When a C atom (in CH3In; bonded to 3 H and In) of reacted InMe3 (split into CH3In (on Ir) and 2 × CH3 (on Ir)) on Ir(111) with a quarter monolayer of O adsorbed at fcc hollows in a (2×2) pattern (surface concentration Γ = 0.98 nm⁻²) is calculated with r2SCAN ΔSCF on r2SCAN+rVV10 geometries (remark: its lab check passed, but had no case like this; other products may be lower), the C 1s XPS peak position on a Fermi-referenced binding-energy scale calibrated with one measured line is 283.82 eV. We ran r2SCAN ΔSCF on r2SCAN+rVV10 geometries on a C atom (bonded to H and 3 F) of intact adsorbed CHF3 on F/a-Al2O3 at 7.2 F atoms nm⁻² (surface concentration Γ = 0.90 nm⁻²) (remark: its lab check passed, but had no case like this; one small patch, and a learned potential made the glass; the surface is metastable, as it has a lower form; less sure, as electrons probably drifted into a level that the hole pulls down) and found that its C 1s XPS peak position on a binding-energy scale zeroed at the adsorbate-free surface's vacuum level and calibrated with one measured line is 299.30 eV. We ran PBEsol ΔSCF on r2SCAN+rVV10 geometries on a C atom (bonded to O and Mo; one of 5 alike) of intact adsorbed Mo(CO)6 on clean TiN(100) surface (surface concentration Γ = 0.86 nm⁻²) (remark: its lab check passed, but had no case like this; a charge-transfer final state, so the main line may lie higher) and found that its C 1s XPS peak position on a Fermi-referenced binding-energy scale calibrated with one measured line is 286.55 eV. When a C atom (in C6H18N3Sn; bonded to 3 H and N; one of 6 alike) of the adsorbed product of the step N-H* + Sn(NMe2)4 → N-Sn(NMe2)3* + HNMe2 on β-Si3N4(0001) with 6.0 NH2 and 6.0 NH per nm² (coverage 0.67 per nm²) is calculated with r2SCAN ΔSCF on r2SCAN+rVV10 geometries (remark: its lab check passed, but had no case like this; the product may have lower forms), the C 1s XPS peak position on a binding-energy scale zeroed at the adsorbate-free surface's vacuum level and calibrated with one measured line is 290.01 eV. We ran HSE06 ΔSCF on r2SCAN+rVV10 geometries on a C atom (bonded to N and 2 C; C-N 1.30 Å, C-C 1.43 to 1.51 Å) of gaseous N,N'-dimethyl-2,4-pentanediimine (enamine) (Hnacnac) (in the isolated-molecule limit) and found that its C 1s binding energy (referenced to the vacuum level, calibrated to one measured line) is 290.90 eV and its XPS chemical shift of C 1s vs. C bonded to 4 H in CH4(g) is 0.06 eV. We ran RPBE ΔSCF on r2SCAN+rVV10 geometries on a C atom (bonded to H and 2 O, and to Si of the surface) of intact adsorbed HCOOH on bare NiSi (010) substrate (Pnma axes, b < a, c) (surface concentration Γ = 0.89 nm⁻²) (remark: its lab check passed, but had no case like this; the thin slab distorts; the surface is metastable, as it has a lower form) and found that its C 1s XPS peak position on a Fermi-referenced binding-energy scale calibrated with one measured line is 286.70 eV. When a C atom (bonded to 2 C and N, and to Rh of the surface) of intact adsorbed aniline on pristine rhodium (111) substrate (surface concentration Γ = 1.01 nm⁻²) is calculated with PBEsol ΔSCF on r2SCAN+rVV10 geometries (remark: its lab check passed, but had no case like this), the C 1s XPS peak position on a Fermi-referenced binding-energy scale calibrated with one measured line is 285.80 eV. When a C atom (bonded to 2 O and C) of intact adsorbed acetic acid on pristine copper (111) substrate (surface concentration Γ = 1.14 nm⁻²) is calculated with PBEsol ΔSCF on r2SCAN+rVV10 geometries, the C 1s XPS peak position on a Fermi-referenced binding-energy scale calibrated with one measured line is 287.75 eV. When a C atom (in CHF; bonded to H and F, and to 2 Ru of the surface) of reacted CF (turned into CHF (with H from the slab, on Ru)) on 1 ML H(fcc)/Ru(0001) (surface concentration Γ = 0.99 nm⁻²) is calculated with PBEsol ΔSCF on r2SCAN+rVV10 geometries (remark: its lab check passed, but had no case like this; other products may be lower), the C 1s XPS peak position on a Fermi-referenced binding-energy scale calibrated with one measured line is 284.93 eV. When a C atom (in C4H10Ga; bonded to 3 H and C; one of 2 alike) of reacted GaEt3 (split into C4H10Ga (on Si and Ti) and C2H5 (on Si and Ti)) on bare C54-phase TiSi2(001) (surface concentration Γ = 0.64 nm⁻²) is calculated with RPBE ΔSCF on r2SCAN+rVV10 geometries (remark: its lab check passed, but had no case like this; the thin slab distorts; the surface is metastable, as it has a lower form; other products may be lower), the C 1s XPS peak position on a Fermi-referenced binding-energy scale calibrated with one measured line is 285.28 eV. When a C atom (bonded to 3 H and Al, and to Ru of the surface) of intact adsorbed AlMe2Cl on clean RuAl(110) surface (surface concentration Γ = 1.00 nm⁻²) is calculated with r2SCAN ΔSCF on r2SCAN+rVV10 geometries (remark: its lab check passed, but had no case like this; at best metastable, as a reacted form is lower), the C 1s XPS peak position on a Fermi-referenced binding-energy scale calibrated with one measured line is 283.73 eV. We ran HSE06 ΔSCF on r2SCAN+rVV10 geometries on a C atom (bonded to H and 2 N) of intact adsorbed imidazole on OH-terminated m-HfO2(-111) (terminal OH: 2.3 nm⁻², bridging OH: 2.3 nm⁻²) (surface concentration Γ = 0.76 nm⁻²) (remark: its lab check passed, but had no case like this) and found that its C 1s XPS peak position on a binding-energy scale zeroed at the adsorbate-free surface's vacuum level and calibrated with one measured line is 292.39 eV. We ran HSE06 ΔSCF on r2SCAN+rVV10 geometries on a C atom (bonded to H, 2 C and Ir; C-C 1.44 to 1.53 Å, C-Ir 2.11 Å; one of 4 alike) of gaseous (1,5-cyclooctadiene)(ethylcyclopentadienyl)iridium (Ir(EtCp)(cod)) (isolated molecule) (remark: its lab check passed, but lacked some of these elements) and found that its C 1s binding energy (referenced to the vacuum level, calibrated to one measured line) is 289.36 eV and its XPS chemical shift of C 1s vs. C bonded to 4 H in CH4(g) is -1.48 eV. When a C atom (in C3H9Si; bonded to 3 H and Si; one of 3 alike) of the adsorbed product of the step O-H* + SiMe3(NMe2) → O-SiMe3* + HNMe2 on α-cristobalite SiO2(101) slab terminated by 2.4 Me3SiO and 2.4 OH groups per nm² of surface (surface concentration Γ = 0.61 nm⁻²) is calculated with PBEsol ΔSCF on r2SCAN+rVV10 geometries (remark: its lab check passed, but had no case like this; one of several forms of this termination; the product may have lower forms), the C 1s XPS peak position on a binding-energy scale zeroed at the adsorbate-free surface's vacuum level and calibrated with one measured line is 288.82 eV. We ran PBEsol ΔSCF on r2SCAN+rVV10 geometries on a C atom (in C2H2F3O2; bonded to H, 2 O and C) of reacted CF3COOH (turned into C2H2F3O2 (with H from the slab, on Si)) on Si0.5Ge0.5(100)-(2×1):H with one H per dimer atom (surface concentration Γ = 0.82 nm⁻²) (remark: one random arrangement of the alloy; other products may be lower) and found that its C 1s XPS peak position on a binding-energy scale zeroed at the adsorbate-free surface's vacuum level and calibrated with one measured line is 293.07 eV. We ran HSE06 ΔSCF on r2SCAN+rVV10 geometries on a C atom (bonded to O and 3 C; C-O 1.41 Å, C-C 1.53 to 1.54 Å) of gaseous bis(1-dimethylamino-2-methyl-2-propoxo)germanium (Ge(dmamp)2) (in the isolated-molecule limit) and found that its C 1s binding energy (referenced to the vacuum level, calibrated to one measured line) is 291.38 eV and its XPS chemical shift of C 1s vs. C bonded to 4 H in CH4(g) is 0.54 eV. We ran PBEsol ΔSCF on r2SCAN+rVV10 geometries on a C atom (bonded to H, C and N; one of 2 alike) of intact adsorbed 1,3-dimethylimidazol-2-ylidene on Mo(110) with half a monolayer of O adsorbed at three-fold hollows in a (2×1) pattern (surface concentration Γ = 0.89 nm⁻²) (remark: its lab check passed, but had no case like this) and found that its C 1s XPS peak position on a Fermi-referenced binding-energy scale calibrated with one measured line is 285.80 eV. When a C atom (bonded to 3 H and N; one of 4 alike) of gaseous bis(1-dimethylamino-2-propoxo)nickel (Ni(dmap)2) (in the isolated-molecule limit) is calculated with r2SCAN ΔSCF on r2SCAN+rVV10 geometries (remark: its lab check passed, but lacked some of these elements), the C 1s binding energy (referenced to the vacuum level, calibrated to one measured line) is 291.03 eV, the XPS chemical shift of C 1s vs. C bonded to 4 H in CH4(g) is 0.19 eV, the initial-state term of ΔEB(C 1s) relative to C attached to 4 H in CH4 gas is 1.10 eV and the final-state component ΔE_final of the C 1s shift from C bonded to 4 H in CH4 gas is -0.91 eV. We ran RPBE ΔSCF on r2SCAN+rVV10 geometries on a C atom (bonded to 3 H and C; C-C 1.50 Å; one of 2 alike) of gaseous (2,4-dimethylpentadienyl)(ethylcyclopentadienyl)ruthenium (Ru(EtCp)(dmpd)) (in the isolated-molecule limit) (remark: its lab check passed, but lacked some of these elements) and found that its C 1s binding energy (referenced to the vacuum level, calibrated to one measured line) is 290.19 eV and its XPS chemical shift of C 1s vs. C bonded to 4 H in CH4(g) is -0.65 eV. We ran HSE06 ΔSCF on r2SCAN+rVV10 geometries on a C atom (bonded to H and 2 C; one of 2 alike) of gaseous bis(acetylacetonato)zinc (Zn(acac)2) (in the isolated-molecule limit) (remark: its lab check passed, but lacked some of these elements) and found that its C 1s binding energy (referenced to the vacuum level, calibrated to one measured line) is 289.64 eV and its XPS chemical shift of C 1s vs. C bonded to 4 H in CH4(g) is -1.21 eV. We ran PBEsol ΔSCF on r2SCAN+rVV10 geometries on a C atom (in C8H10O2Ru; bonded to 2 H, C and Ru; one of 2 alike) of the adsorbed product of the step Ru(dmbd)(CO)3 → Ru(dmbd)(CO)2* + CO* (dmbd = 2,3-dimethylbutadiene) on pristine tungsten (110) substrate (surface concentration Γ = 0.88 nm⁻²) (remark: its lab check passed, but had no case like this; the product may have lower forms) and found that its C 1s XPS peak position on a Fermi-referenced binding-energy scale calibrated with one measured line is 283.46 eV. When a C atom (bonded to H and 2 O) of intact adsorbed HCOOH on clean anatase TiO2(101) surface (surface concentration Γ = 0.86 nm⁻²) is calculated with PBEsol ΔSCF on r2SCAN+rVV10 geometries (remark: less sure, as electrons probably drifted into a level that the hole pulls down), the C 1s XPS peak position on a binding-energy scale zeroed at the adsorbate-free surface's vacuum level and calibrated with one measured line is 294.67 eV. We ran PBEsol ΔSCF on r2SCAN+rVV10 geometries on a C atom (bonded to 3 H and N; one of 2 alike) of intact adsorbed SiMe3(NMe2) on clean Ge(100)-p(2×2) with buckled dimers (surface concentration Γ = 0.78 nm⁻²) (remark: its lab check passed, but had no case like this) and found that its C 1s XPS peak position on a binding-energy scale zeroed at the adsorbate-free surface's vacuum level and calibrated with one measured line is 290.56 eV. When a C atom (bonded to H, 2 C and Ru; C-C 1.42 to 1.43 Å, C-Ru 2.13 Å; one of 2 alike) of gaseous (benzene)(1,3-cyclohexadiene)ruthenium (Ru(C6H6)(chd)) (in the isolated-molecule limit) is calculated with r2SCAN ΔSCF on r2SCAN+rVV10 geometries (remark: its lab check passed, but lacked some of these elements), the C 1s binding energy (referenced to the vacuum level, calibrated to one measured line) is 289.69 eV, the XPS chemical shift of C 1s vs. C bonded to 4 H in CH4(g) is -1.15 eV, the initial-state term of ΔEB(C 1s) relative to C attached to 4 H in CH4 gas is 0.61 eV and the final-state component ΔE_final of the C 1s shift from C bonded to 4 H in CH4 gas is -1.76 eV.